{"formula": "rhombohedral PbAl2ZrO6", "sg": "R3, #146", "case": "neutral zirconium antisite on the lead site, 70-atom host supercell", "xc": "TASK", "calculated maximum gap around the Fermi energy [eV]": 3.690, "calculated highest occupied to lowest unoccupied eigenvalue gap [eV]": 0.214}
{"formula": "vanadium dioxide(R)", "case": "(101) surface, t_film = 4.8 Å", "xc": "r²SCAN", "DOS within ~0.2 eV of EF [states/eV per atom]": 0.221, "spin polarization P close to the Fermi level [%]": 100, "largest single-site spin moment (m_max) [μB]": 0.898}